Computed values

r²SCAN+rVV10 with HSE06 band edges predicts that the GaP(110) [F-43m]/SiC2N4(110) [Pn-3m] heterointerface has a valence offset (film less substrate) of 1.78 eV and a conduction offset (film less substrate) of -1.57 eV. r²SCAN+rVV10 with HSE06 band edges gives the GeS(001) [Pnma]/BaO(100) [Fm-3m] heterointerface a valence offset (film less substrate) of 0.921 eV and a conduction offset (film less substrate) of -0.617 eV. r²SCAN+rVV10 with HSE06 band edges gives the BaZrN2(001) [P4/nmm]/GaAs(100) [F-43m] heterointerface a valence offset (film less substrate) of -0.773 eV and a conduction offset (film less substrate) of -0.0957 eV. r²SCAN+rVV10 with HSE06 band edges predicts that the ZnPdF6(01-12) [R-3]/ZnS(110) [F-43m] heterointerface has a valence offset (film less substrate) of -2.73 eV and a conduction offset (film less substrate) of -2.23 eV. r²SCAN+rVV10 with HSE06 band edges predicts that F-43m CdTe(110) on F-43m AlP(110) has a valence offset (film less substrate) of 0.303 eV and a conduction offset (film less substrate) of -0.671 eV. r²SCAN+rVV10 with HSE06 band edges gives the ThOSe(001) [P4/nmm]/BaSnO3(100) [Pm-3m] heterointerface a valence offset (film less substrate) of -0.268 eV and a conduction offset (film less substrate) of -1.54 eV. r²SCAN+rVV10 with HSE06 band edges gives the RuAs2(001) [Pnnm]/CuGaSe2(101) [I-42d] heterointerface a valence offset (film less substrate) of 0.318 eV and a conduction offset (film less substrate) of -0.0481 eV. r²SCAN+rVV10 with HSE06 band edges predicts that the AgInSe2(101) [I-42d]/MgPdF6(01-12) [R-3] heterointerface has a valence offset (film less substrate) of 3.18 eV and a conduction offset (film less substrate) of -0.170 eV. r²SCAN+rVV10 with HSE06 band edges gives the LiO(0001) [P63/mmc]/Nb2O5(100) [C2/c] heterointerface a valence offset (film less substrate) of 2.84 eV and a conduction offset (film less substrate) of 3.10 eV. r²SCAN+rVV10 with HSE06 band edges gives the YPO4(100) [I41/amd]/NbRuSb(110) [F-43m] heterointerface a valence offset (film less substrate) of -4.34 eV and a conduction offset (film less substrate) of 2.54 eV. r²SCAN+rVV10 with HSE06 band edges predicts that the SrS2(112) [I4/mcm]/Na2Se(110) [Fm-3m] heterointerface has a valence offset (film less substrate) of 1.19 eV and a conduction offset (film less substrate) of 0.622 eV. r²SCAN+rVV10 with HSE06 band edges predicts that the ZrSiO4(110) [I41/amd]/ZnSnF6(11-20) [R-3] heterointerface has a valence offset (film less substrate) of 1.57 eV and a conduction offset (film less substrate) of 1.73 eV.